formula, space group, case, theory, result
Nb2Os3Sn2, R3m, [0001] axis strained uniaxially by -3%, PBEsol, "total energy per atom referenced to zero strain 14.12 meV/atom; σ (uniaxial, tension positive) -8.703 GPa"
ordered Hf0.25Zr0.75O2, I-42m, "(100) in-plane biaxial strain of +1.5%, no out-of-plane cell relaxation", PBEsol, onset of the high-absorption region (α ≥ 10/μm) 4.458 eV; optical reflectivity at a wavelength of 589 nm 17.53 %; real part of the complex refractive index at 589 nm 2.440; k (589 nm) 0.000; real part of the complex refractive index at 193 nm 2.777; k (193 nm) 1.120